We ran r²SCAN on Ni9InGe2 (space group P4/mmm) and found that its 3d-projected electron count per Ni site in the occupied bands is 8.9, its occupied Ni 3d band centre relative to E_F is -1.89 eV, its 5s-projected electron count per In site in the occupied bands is 1.3, its occupied In 5s band centre relative to E_F is -6.68 eV, its 5p-projected electron count per In site in the occupied bands is 2.4 and its occupied In 5p band centre relative to E_F is -4.11 eV.